DFT results

| compound | space group | case | method | formation enthalpy [eV/atom] |
|---|---|---|---|---|
| Zn2HfO4 | Cc | - | r²SCAN | -2.51 |
| BiRuF7 | P1 | - | r2SCAN+rVV10 | -2.23 |
| Cu$_{2}$Ta$_{2}$Se$_{5}$ | P2$_{1}$, no. 4 | - | r2SCAN+rVV10 | -0.69 |
| Nb$_{2}$Cu$_{2}$B | C2/m, no. 12 | - | r²SCAN | -0.30 |
| GaMo$_{3}$N$_{5}$ | Cmcm, no. 63 | - | r²SCAN | -0.46 |
| V$_{2}$WO$_{7}$ | P2$_{1}$, no. 4 | - | r2SCAN+U+rVV10 | -2.33 |
| Cu2ScO2F | Pnna | no spin | r²SCAN | -2.17 |
| La$_{5}$V$_{12}$Al$_{14}$ | P$\bar{4}$m2, no. 115 | - | r²SCAN | -0.16 |
| AlVO2(BO3) | Cmc21 | - | r2SCAN+U | -2.69 |
| Mg$_{6}$Sc$_{5}$Ti$_{7}$S$_{24}$ | P$\bar{3}$m1, no. 164 | - | r²SCAN | -1.78 |
| SrLaAl | P63/mmc | - | r²SCAN | -0.10 |
| V$_{3}$NiSb$_{5}$ | C2/m, no. 12 | - | r2SCAN+rVV10 | -0.12 |
| CuNiO$_{3}$ | P2$_{1}$/m, no. 11 | - | r²SCAN | -0.75 |
| CoRuO2(BO3) | P21/c | - | r2SCAN+U | -1.62 |
| BiGaO$_{2}$(CO$_{3}$) | P2$_{1}$2$_{1}$2$_{1}$, no. 19 | - | r2SCAN+rVV10 | -1.64 |
| La$_{2}$YCuO$_{5}$ | P2$_{1}$/m, no. 11 | - | r²SCAN | -3.10 |
| Zr3NbOs3Si2 | P-62m | - | r²SCAN | -0.69 |
| Bi$_{4}$PoTe$_{4}$Se | C2/m, no. 12 | - | rev-vdW-DF2 | -0.22 |
| Mo$_{9}$Si | P2/m, no. 10 | - | r²SCAN | -0.01 |
| Pd2TiO4 | P2/m | - | HSE06 | -1.63 |
| Ni$_{3}$VO$_{5}$ | Pca2$_{1}$, no. 29 | - | r2SCAN+U | -1.63 |
| CoScZrO$_{5}$ | P2$_{1}$/c, no. 14 | - | r2SCAN+U | -3.00 |
| ZrRu2O7 | P21 | - | r2SCAN+rVV10 | -1.80 |
| CaCu$_{3}$SnTc$_{3}$O$_{12}$ | R$\bar{3}$, no. 148 | - | r2SCAN+U | -1.69 |
| ZnGaN$_{2}$ | R$\bar{3}$m, no. 166 | - | r²SCAN | -0.23 |
| V$_{3}$Cu$_{2}$ | Fmmm, no. 69 | - | r²SCAN | 0.02 |
| Cu$_{4}$Bi$_{2}$O | C2/m, no. 12 | - | r2SCAN+rVV10 | -0.12 |
| Rb$_{2}$Ni(SO$_{4}$)$_{2}$·6H$_{2}$O | P2$_{1}$/c, no. 14 | - | r²SCAN | -1.36 |
| ZrO(NO$_{3}$)$_{2}$ | C2/c, no. 15 | - | r2SCAN+rVV10 | -1.27 |
| LaAgSb$_{2}$O$_{5}$ | P$\bar{1}$, no. 2 | - | r2SCAN+rVV10 | -1.92 |
| Cu3NiO6 | Ibca | - | r2SCAN+U | -0.69 |
| Sr$_{2}$RuO$_{5}$ | P2$_{1}$2$_{1}$2$_{1}$, no. 19 | - | r²SCAN | -2.16 |